orthorhombic zirconium aluminum antimonide (Zr$_{12}$Al$_3$Sb) in Pmmm, #47
functional: DFT (r2SCAN)
mean Bader atomic volume of zirconium: 19.8 Å^3
mean Bader atomic volume of aluminum: 25.3 Å^3
mean Bader atomic volume of antimony: 30.5 Å^3

Sr2Ni4GeSi in P-3m1
functional: DFT (r2SCAN)
mean Bader atomic volume of strontium: 20.1 Å^3
mean Bader atomic volume of nickel: 16.9 Å^3
mean Bader atomic volume of germanium: 21.2 Å^3
mean Bader atomic volume of silicon: 20.2 Å^3

cubic Pu-Mg-Ru-Rh compound PuMgRuRh in F$\bar{4}$3m, #216
functional: DFT (r2SCAN)
mean Bader atomic volume of plutonium: 18.7 Å^3
mean Bader atomic volume of magnesium: 5.5 Å^3
mean Bader atomic volume of ruthenium: 22.5 Å^3
mean Bader atomic volume of rhodium: 22.2 Å^3

monoclinic CuTcO$_4$Br in C2/m, #12
functional: r²SCAN+U
mean Bader atomic volume of copper: 12.1 Å^3
mean Bader atomic volume of technetium: 11.1 Å^3
mean Bader atomic volume of oxygen: 16.4 Å^3
mean Bader atomic volume of bromine: 32.1 Å^3

NiCuIn3 in Imma
functional: DFT (r2SCAN)
mean Bader atomic volume of nickel: 14.4 Å^3
mean Bader atomic volume of copper: 15.2 Å^3
mean Bader atomic volume of indium: 20.7 Å^3

tetragonal La$_2$Ni$_4$Ge$_3$P in P$\bar{4}$m2, #115
functional: DFT (r2SCAN)
mean Bader atomic volume of lanthanum: 20.2 Å^3
mean Bader atomic volume of nickel: 14.0 Å^3
mean Bader atomic volume of germanium: 17.8 Å^3
mean Bader atomic volume of phosphorus: 17.4 Å^3

orthorhombic yttrium telluride (Y$_2$Te$_5$) in Cmcm, #63
functional: r²SCAN+rVV10
mean Bader atomic volume of yttrium: 16.3 Å^3
mean Bader atomic volume of tellurium: 34.8 Å^3

triclinic C$_{15}$H$_{13}$MnNO$_5$ in P$\bar{1}$, #2
functional: r²SCAN+rVV10
mean Bader atomic volume of nitrogen: 9.2 Å^3
mean Bader atomic volume of hydrogen: 6.4 Å^3
mean Bader atomic volume of manganese: 9.6 Å^3
mean Bader atomic volume of carbon: 9.7 Å^3
mean Bader atomic volume of oxygen: 15.4 Å^3

monoclinic scandium tantalum carbide (Sc$_2$Ta$_3$C$_4$) in C2/m, #12
functional: DFT (r2SCAN)
mean Bader atomic volume of scandium: 10.6 Å^3
mean Bader atomic volume of tantalum: 13.8 Å^3
mean Bader atomic volume of carbon: 13.1 Å^3

rhombohedral cerium protactinium oxide (Ce$_6$PaO$_{12}$) in R$\bar{3}$, #148
functional: r²SCAN+U
mean Bader atomic volume of cerium: 17.7 Å^3
mean Bader atomic volume of protactinium: 16.3 Å^3
mean Bader atomic volume of oxygen: 15.1 Å^3

Ca4MgRu in C2/c
functional: DFT (r2SCAN)
mean Bader atomic volume of calcium: 20.2 Å^3
mean Bader atomic volume of magnesium: 64.5 Å^3
mean Bader atomic volume of ruthenium: 42.6 Å^3

tetragonal Mg-Pt-In compound Mg$_5$PtIn in P4/mmm, #123
functional: DFT (r2SCAN)
mean Bader atomic volume of magnesium: 7.8 Å^3
mean Bader atomic volume of platinum: 54.6 Å^3
mean Bader atomic volume of indium: 53.1 Å^3

Y4SnCBi in Cmcm
functional: DFT (r2SCAN)
mean Bader atomic volume of yttrium: 17.5 Å^3
mean Bader atomic volume of tin: 48.7 Å^3
mean Bader atomic volume of carbon: 18.4 Å^3
mean Bader atomic volume of bismuth: 47.9 Å^3

LaAu4Sn6 in I-42m
functional: DFT (r2SCAN)
mean Bader atomic volume of lanthanum: 24.1 Å^3
mean Bader atomic volume of gold: 27.0 Å^3
mean Bader atomic volume of tin: 25.2 Å^3

triclinic manganese silicide (Mn$_{13}$Si$_2$) in P$\bar{1}$, #2
functional: DFT (r2SCAN)
mean Bader atomic volume of manganese: 12.6 Å^3
mean Bader atomic volume of silicon: 16.2 Å^3

Na4PbSi2Te6 in C2
functional: r²SCAN+rVV10
mean Bader atomic volume of sodium: 10.4 Å^3
mean Bader atomic volume of lead: 28.0 Å^3
mean Bader atomic volume of silicon: 15.9 Å^3
mean Bader atomic volume of tellurium: 49.3 Å^3

triclinic BaCaCo$_2$Fe$_2$O$_7$ in P1, #1
functional: r²SCAN+U
mean Bader atomic volume of barium: 25.0 Å^3
mean Bader atomic volume of calcium: 11.7 Å^3
mean Bader atomic volume of cobalt: 11.0 Å^3
mean Bader atomic volume of iron: 9.5 Å^3
mean Bader atomic volume of oxygen: 14.7 Å^3

tetragonal Ca-Mg-Pd compound CaMg$_4$Pd$_{15}$ in P4/mmm, #123
functional: DFT (r2SCAN)
mean Bader atomic volume of calcium: 11.2 Å^3
mean Bader atomic volume of magnesium: 5.4 Å^3
mean Bader atomic volume of palladium: 18.6 Å^3

rhombohedral ordered In$_{0.4}$Ga$_{0.6}$ in R$\bar{3}$m, #166
functional: DFT (r2SCAN)
mean Bader atomic volume of indium: 24.8 Å^3
mean Bader atomic volume of gallium: 19.4 Å^3

monoclinic SrCrP$_2$O$_7$ in P2$_1$/c, #14
functional: r²SCAN+U
mean Bader atomic volume of strontium: 17.0 Å^3
mean Bader atomic volume of chromium: 11.4 Å^3
mean Bader atomic volume of phosphorus: 2.8 Å^3
mean Bader atomic volume of oxygen: 15.3 Å^3

monoclinic Y$_6$PtAs$_2$S$_3$ in C2/m, #12
functional: DFT (r2SCAN)
mean Bader atomic volume of yttrium: 15.3 Å^3
mean Bader atomic volume of platinum: 34.1 Å^3
mean Bader atomic volume of arsenic: 32.1 Å^3
mean Bader atomic volume of sulfur: 28.5 Å^3

rhombohedral Ba$_2$CoB$_6$O$_{12}$ in R$\bar{3}$, #148
functional: r²SCAN+U
mean Bader atomic volume of barium: 23.5 Å^3
mean Bader atomic volume of cobalt: 9.6 Å^3
mean Bader atomic volume of boron: 1.5 Å^3
mean Bader atomic volume of oxygen: 14.6 Å^3

orthorhombic Ba-La-Au compound BaLaAu in Cmcm, #63
functional: DFT (r2SCAN)
mean Bader atomic volume of barium: 29.9 Å^3
mean Bader atomic volume of lanthanum: 35.1 Å^3
mean Bader atomic volume of gold: 39.1 Å^3

rhombohedral barium calcium zinc fluoride (Ba$_2$CaZn$_3$F$_{12}$) in R$\bar{3}$m, #166
functional: DFT (r2SCAN)
mean Bader atomic volume of barium: 25.5 Å^3
mean Bader atomic volume of calcium: 12.5 Å^3
mean Bader atomic volume of zinc: 8.5 Å^3
mean Bader atomic volume of fluorine: 14.0 Å^3